{"compound": "first intermediate in the aqueous cleavage of the Si-O bond of Si(OH)3-OSi(NH2)3 (a cluster model of silicon oxynitride) by water", "system": "3 further explicit waters, in pure water, associative path; at this point: adduct", "method": "ωB97M-V/SMD//B3LYP-D4", "WBI(Si–O_leaving)": 0.67, "IAO net charge q(Si) of the central atom [e]": 1.88, "leaving-oxygen IAO charge [e]": -1.01}
{"compound": "Ti(CH3)Cl3 adsorbed on Al-terminated Al3Ti(110) precovered with 17.1 H per nm²", "system": "1.4 nm² cell", "method": "RPBE//rev-vdW-DF2", "remark": "the same calculation in rev-vdW-DF2 missed its lab check on clean surfaces; the search may have missed a lower arrangement of the layer; it binds differently on the clean surface", "adsorption energy difference from the bare surface (positive if weaker) [eV]": 0.82}
{"compound": "gaseous HfF3Cl", "system": "name: chlorotrifluorohafnium", "method": "binary-encounter-Bethe (BEB) theory on G0W0 levels//ωB97X-D3(BJ)", "remark": "not checked against measurements", "peak electron-impact total ionization cross section (TICS) [Å²]": 10.1, "electron ionization (EI) cross-section peak energy [eV]": 96}
{"compound": "wurtzite gallium(III) nitride", "space_group": "P63mc, hexagonal", "system": "vacancy–calcium complex (V_N–Ca_Ga), charge +1, spin 1/2, about Cs symmetry, nucleus: Ga with 4 N at 1.93 to 2.03 Å, 6.27 Å from the atom with the most spin", "method": "r2SCAN on HSE06 geometries", "⁶⁹Ga quadrupolar coupling constant C_Q [MHz]": 19.8, "spin density integrated over the atom's Voronoi cell [electrons]": 0.003}